Computed values

When a vacancy on the P sublattice (VP) in SrCa2P2 [P-3m1] is calculated with r2SCAN+rVV10 with HSE06 band edges (remark: further charges may be stable), the transition level above valence band (+2/+1) is 0.95 eV and the transition level below conduction band (+2/+1) is 1.37 eV.
When Co on the Zr site (CoZr) in polar orthorhombic zirconium(IV) oxide is calculated with r2SCAN with HSE06 band edges, the zero phonon line (electron capture at charge -1) is 3.20 eV, the relaxation energy (electron capture at charge -1) is 1.10 eV, the mean phonon energy (electron capture at charge -1) is 64 meV, the lower bound on the Huang Rhys factor (electron capture at charge -1) is 17.3, the classical barrier to nonradiative capture (electron capture at charge -1) is 1.00 eV and the emission peak if radiative (electron capture at charge -1) is 2.10 eV.
We ran r2SCAN+rVV10 on Ba3NbP3O(001) [Pnma] (Ba3P termination above 2 P, from the bulk band edges) and found that its electron affinity is 1.98 eV.
When Zr on the Sc site (ZrSc) in YSc2N3 [P-3m1] (growth conditions giving the lowest defect formation energy) is calculated with r2SCAN with HSE06 band edges (remark: Its formation energy is below zero at every Fermi level, so either the crystal takes up this defect in bulk, or a competing phase that would limit it isn't listed), the formation energy with Fermi level at valence band top (charge +1) is -1.46 eV and the formation energy with Fermi level at valence band top (charge 0) is -0.54 eV.
We ran HSE06 on C on the P site (CP) in CdGa4P4S [R3m] (3a position with (x, y, z) = (0, 0, 0.25)) and found that its transition level above valence band (0/-1) is 0.06 eV and its transition level below conduction band (0/-1) is 2.30 eV.
We ran r2SCAN on a neutral Zr vacancy in Ba4Zr3TiO12 [I4mm] (site 4b at 0 0.5 0.25, Zr-rich) and found that its change of net moment is 0.0 μB.
We ran r2SCAN+rVV10 with HSE06 band edges on Br on the Se site (BrSe) in BaB2Se4 [Cc] (4a position with (x, y, z) = (0.1, 0.22, 0.53)) and found that its unpaired electrons (charge +1) is 0.00, its unpaired electrons (charge 0) is 1 and its unpaired electrons (charge -1) is 0.00.
We ran r2SCAN+U on La2CoFeO6(10-14) [R-3] (2 O termination above La2CoFeO2) and found that its surface energy is 1.29 J/m2.